r²SCAN run on Sc2HfPt3 (space group Immm) finished: ε_2^inter(3 eV) = 9.2, ε_2^inter(5 eV) = 13
r²SCAN run on Sc4NiAu3 (space group P4/mmm) finished: ε_2^inter(0.5 eV) = 40, ε_2^inter(0.75 eV) = 18, ε_2^inter(1 eV) = 8.8, ε_2^inter(1.25 eV) = 5.3, ε_2^inter(1.5 eV) = 4.5, ε_2^inter(2 eV) = 5.6
r²SCAN run on Ni4GeSi (space group Pnma) finished: ε_2^inter(0.5 eV) = 31, ε_2^inter(0.75 eV) = 37, ε_2^inter(1 eV) = 33, ε_2^inter(1.25 eV) = 33, ε_2^inter(1.5 eV) = 33, ε_2^inter(2 eV) = 22
r²SCAN run on Y2NiPtSi4 (space group Amm2) finished: ε_2^inter(3 eV) = 14, ε_2^inter(5 eV) = 8.5
r²SCAN run on La2IrCu3 (space group Fmmm) finished: ε_2^inter(0.5 eV) = 62, ε_2^inter(0.75 eV) = 45, ε_2^inter(1 eV) = 26, ε_2^inter(1.25 eV) = 21, ε_2^inter(1.5 eV) = 20, ε_2^inter(2 eV) = 19
r²SCAN run on Y4AgSe3 (space group Cmmm) finished: ε_2^inter(3 eV) = 5.0, ε_2^inter(5 eV) = 6.4
r²SCAN run on MoRhPt (space group I4mm) finished: ε_2^inter(3 eV) = 22, ε_2^inter(5 eV) = 7.6
r²SCAN run on LaMg3Cu (space group P21/m) finished: ε_2^inter(3 eV) = 8.0, ε_2^inter(5 eV) = 3.5